polar orthorhombic (Pca21) Hf0.5Zr0.5O2 with In on 12.5% of the cation sites and Ta on 12.5% of the cation sites, stress-free, one quasi-random Hf12Zr12In4Ta4O64 cell by r2SCAN+rVV10 → mean static permittivity (at fixed strain) 23.4, static permittivity along the long axis a (at fixed strain) 20.6, static permittivity along b (at fixed strain) 25.3, static permittivity along the polar axis c (at fixed strain) 24.4
Al-doped rutile TiO2 with 2 Al replacing Ti and 1 O vacancy per 8 formula units, fully strained single-domain (110) epilayer on MoO2, lowest-energy configuration sampled, SG P1, axes as in ideal rutile, a ≤ b, at 0 K and constant strain by PBEsol (remark: the same calculation in r2SCAN+rVV10 missed its lab check; the cell is polar, so this may be a frozen ferroelectric's response; undoped rutile TiO2 comes out much too soft) → mean static permittivity 51.2, static permittivity normal to the film 64.6, static permittivity along a 44.2, static permittivity along b 48.6, static permittivity along c 60.9
ZrO2 with the monoclinic P21/c structure, Li acceptors on 6.25% of the cation sublattice, O-site vacancies (4.69%) providing charge compensation, zero external stress, random alloy modelled by one Zr30Li2O61 SQS by r2SCAN+rVV10 → mean static permittivity (at fixed strain) 18.7, lowest principal static permittivity (at fixed strain) 16.2, middle principal static permittivity (at fixed strain) 19.5, highest principal static permittivity (at fixed strain) 20.4
tetragonal (P42/nmc) ZrO2 with Lu on 6.25% of the cation sites and Nb on 6.25% of the cation sites, stress-free, one quasi-random Zr28Lu2Nb2O64 cell by HSE06 (remark: the same calculation in r2SCAN+rVV10 missed its lab check) → mean static permittivity (at fixed strain) 47.7, lowest principal static permittivity (at fixed strain) 19.9, middle principal static permittivity (at fixed strain) 58.1, highest principal static permittivity (at fixed strain) 65.1
tetragonal ZrO2:Lu,Ta (P42/nmc, 12.5% Lu and 12.5% Ta relative to all cations), zero external stress, random alloy modelled by one Zr24Lu4Ta4O64 SQS by r2SCAN+rVV10 (remark: this method missed its lab check) → mean static permittivity (at fixed strain) 36.4, lowest principal static permittivity (at fixed strain) 22.4, middle principal static permittivity (at fixed strain) 43.1, highest principal static permittivity (at fixed strain) 43.7
monoclinic P21/c polymorph of ZrO2 doped with yttrium (6.25% of metal sites, each cation plane normal to the polar phase's b axis filled before the adjacent one is started) and compensated by oxygen vacancies (1.56% of oxygen sites), no applied stress or strain, modeled with a Zr30Y2O63 cell by PBEsol → mean static permittivity (at fixed strain) 20.4, mean optical permittivity 5.21, lowest principal static permittivity (at fixed strain) 16.9, middle principal static permittivity (at fixed strain) 21.3, highest principal static permittivity (at fixed strain) 22.9
Pca2₁ HfO2 with 3.12% Ta on cation sites and 1.56% N on anion sites, zero external stress, random alloy modelled by one Hf31TaO63N SQS by HSE06 → mean static permittivity (at fixed strain) 21.2, static permittivity along the long axis a (at fixed strain) 18.6, static permittivity along b (at fixed strain) 23.0, static permittivity along the polar axis c (at fixed strain) 22.2
Ca-substituted perovskite SrTiO3 (4 Ca on Sr sites per 8 formula units), one quasi-random cell, (110) film clamped to the lattice of SrRuO3, space group Pm, pseudocubic axes a ≤ b, single domain at 0 K and fixed strain by LDA (remark: the same calculation in r2SCAN+rVV10 missed its lab check; the perovskite cell's tilts and polarity may come from its cation order; a very soft mode makes the permittivity uncertain normal to the film; functionals give different space groups; for one orientation of the dopants; the cell is polar, so this may be a frozen ferroelectric's response; omits the quantum motion that keeps real SrTiO3 non-polar) → mean static permittivity 231, static permittivity normal to the film 134, static permittivity along a 211, static permittivity along b 45.1, static permittivity along c 436
polar orthorhombic (Pca21) HfO2 with Er on 6.25% of the cation sites and compensating vacancies on 1.56% of the O sites, (001) thin film under 0% biaxial strain, one quasirandom Hf30Er2O63 supercell by r2SCAN+rVV10 (remark: not checked against measurements) → mean static permittivity (at fixed strain) 20.9, static permittivity normal to the film (at fixed strain) 21.9, mean optical permittivity 4.67, static permittivity along the long axis a (at fixed strain) 18.6, static permittivity along b (at fixed strain) 22.2, static permittivity along the polar axis c (at fixed strain) 21.9
tetragonal (P42/nmc) HfO2 with Nb on 12.5% of the cation sites and N on 6.25% of the anion sites, stress-free, one quasi-random Hf28Nb4O60N4 cell by r2SCAN (remark: the same calculation in r2SCAN+rVV10 missed its lab check; the tetragonal cell is distorted, and is tetragonal only on average) → mean static permittivity (at fixed strain) 44.2, lowest principal static permittivity (at fixed strain) 18.5, middle principal static permittivity (at fixed strain) 52.6, highest principal static permittivity (at fixed strain) 61.3
Pca2₁ ZrO2 with 6.25% Al on cation sites and 3.12% F on anion sites, zero external stress, random alloy modelled by one Zr30Al2O62F2 SQS by r2SCAN+rVV10 → mean static permittivity (at fixed strain) 25.4, static permittivity along the long axis a (at fixed strain) 20.8, static permittivity along b (at fixed strain) 26.7, static permittivity along the polar axis c (at fixed strain) 28.5
polar orthorhombic (Pca21) HfO2 with Tm on 12.5% of the cation sites and compensating vacancies on 3.12% of the O sites, stress-free, one quasi-random Hf28Tm4O62 cell by r2SCAN → mean static permittivity (at fixed strain) 22.1, static permittivity along the long axis a (at fixed strain) 19.2, static permittivity along b (at fixed strain) 22.6, static permittivity along the polar axis c (at fixed strain) 24.4
perovskite SrTiO3, (001) film at +3% biaxial strain, space group Ima2, pseudocubic axes a ≤ b, single domain at 0 K and fixed strain by LDA (remark: the same calculation in r2SCAN+rVV10 missed its lab check; the cell is polar, so this may be a frozen ferroelectric's response; omits the quantum motion that keeps real SrTiO3 non-polar) → mean static permittivity 55.2, static permittivity normal to the film 61.7, static permittivity along a 52.0, static permittivity along b 52.0, static permittivity along c 61.7
ZrO2 with the monoclinic P21/c structure, Gd acceptors on 6.25% of the cation sublattice, O-site vacancies (1.56%) providing charge compensation, in-plane cell vectors of the polar phase's (001) plane scaled by +1% biaxial strain, own orientation of lowest energy, one special quasi-random Zr30Gd2O63 cell by r2SCAN+rVV10 (remark: not checked against measurements) → mean static permittivity (at fixed strain) 20.1, static permittivity normal to the film (at fixed strain, with its long axis along the film's normal and its twofold axis in the film's plane) 16.9, mean optical permittivity 4.82, lowest principal static permittivity (at fixed strain) 16.6, middle principal static permittivity (at fixed strain) 21.4, highest principal static permittivity (at fixed strain) 22.2
Ce-substituted ZrO2 with the tetragonal P42/nmc structure and an Ce cation fraction of 18.8%, zero external stress, random alloy modelled by one Zr26Ce6O64 SQS by PBEsol (remark: the same calculation in r2SCAN+rVV10 missed its lab check) → mean static permittivity (at fixed strain) 46.4, lowest principal static permittivity (at fixed strain) 24.6, middle principal static permittivity (at fixed strain) 55.1, highest principal static permittivity (at fixed strain) 59.4
polar orthorhombic (Pca21) ZrO2 with La on 6.25% of the cation sites and Mo on 3.12% of the cation sites, stress-free, one quasi-random Zr29La2MoO64 cell by HSE06 → mean static permittivity (at fixed strain) 27.8, static permittivity along the long axis a (at fixed strain) 22.6, static permittivity along b (at fixed strain) 30.3, static permittivity along the polar axis c (at fixed strain) 30.6
Y,Ti-codoped m-HfO2 (P21/c), 6.25% Y and 3.12% Ti per cation site, compensating V_O on 1.56% of O sites, zero external stress, random alloy modelled by one Hf29Y2TiO63 SQS by LDA → mean static permittivity (at fixed strain) 17.5, lowest principal static permittivity (at fixed strain) 14.9, middle principal static permittivity (at fixed strain) 17.9, highest principal static permittivity (at fixed strain) 19.7
tetragonal ZrO2:In,Ta (P42/nmc, 6.25% In and 6.25% Ta relative to all cations), zero external stress, random alloy modelled by one Zr28In2Ta2O64 SQS by LDA (remark: the same calculation in r2SCAN+rVV10 missed its lab check) → mean static permittivity (at fixed strain) 49.0, lowest principal static permittivity (at fixed strain) 19.6, middle principal static permittivity (at fixed strain) 62.0, highest principal static permittivity (at fixed strain) 65.3
HfO2 with the monoclinic P21/c structure, Sc acceptors on 6.25% of the cation sublattice, O-site vacancies (1.56%) providing charge compensation, in-plane cell vectors of the polar phase's (111) plane scaled by +1% biaxial strain, own orientation of lowest energy, one special quasi-random Hf30Sc2O63 cell by LDA (remark: not checked against measurements) → mean static permittivity (at fixed strain) 18.1, static permittivity normal to the film (at fixed strain, with its long axis at about 55° to the film's normal, its twofold axis at about 55° to the film's normal and the normal within its obtuse angle) 19.1, mean optical permittivity 5.13, lowest principal static permittivity (at fixed strain) 15.9, middle principal static permittivity (at fixed strain) 18.8, highest principal static permittivity (at fixed strain) 19.7
ferroelectric orthorhombic phase of HfO2 with 12.5% Ce on cation sites, the dopants filling neighbouring cation layers perpendicular to [010] one after another, no applied stress or strain, modeled with a Hf28Ce4O64 cell by PBEsol → mean static permittivity (at fixed strain) 25.7, static permittivity along the long axis a (at fixed strain) 22.1, static permittivity along b (at fixed strain) 27.3, static permittivity along the polar axis c (at fixed strain) 27.8
monoclinic (P21/c) HfO2 with Gd on 6.25% of the cation sites and compensating vacancies on 1.56% of the O sites, stress-free, one quasi-random Hf30Gd2O63 cell by HSE06 → mean static permittivity (at fixed strain) 16.9, lowest principal static permittivity (at fixed strain) 14.6, middle principal static permittivity (at fixed strain) 17.3, highest principal static permittivity (at fixed strain) 18.9
La-Mo co-doped m-HfO2 (P21/c), 6.25 cat% La and 3.12 cat% Mo, zero external stress, random alloy modelled by one Hf29La2MoO64 SQS by r2SCAN+rVV10 → mean static permittivity (at fixed strain) 19.0, lowest principal static permittivity (at fixed strain) 15.2, middle principal static permittivity (at fixed strain) 19.9, highest principal static permittivity (at fixed strain) 22.0
Hf0.5Zr0.5O2 in the polar orthorhombic Pca2_1 structure with La replacing 6.25% of the cations and O vacancies on 1.56% (compensating) and 1.56% (uncompensated) of the O sites, zero external stress, random alloy modelled by one Hf15Zr15La2O62 SQS by PBEsol (remark: not checked against measurements; the gap is narrow, which makes responses unsure) → mean static permittivity (at fixed strain) 27.0, mean optical permittivity 6.46, static permittivity along the long axis a (at fixed strain) 23.5, static permittivity along b (at fixed strain) 29.8, static permittivity along the polar axis c (at fixed strain) 27.8
TiO2 in the anatase structure, (100) film at -3% biaxial strain, space group Imma, the ideal anatase cell's axes, single domain at 0 K and fixed strain by r2SCAN+rVV10 with PBEsol's Born charges and ε∞ (remark: this method missed its lab check; its symmetry isn't settled) → mean static permittivity 51.7, static permittivity normal to the film 96.1, static permittivity along a 96.1, static permittivity along b 36.1, static permittivity along c 23.0